Computed values

Calculations on dissolved Al in IrO2 (space group P42/mnm) (rich limits set by the pure elements or spontaneous vacancies, ignoring other compounds) with r2SCAN (remark: this method missed its lab check) yield an Ir-rich equilibrium activation enthalpy of diffusion via V_Ir, with its most stable site as the zero of energy of 8.70 eV and a Q (V_Ir mechanism, equilibrium, O-rich, from the most stable site) of 5.84 eV.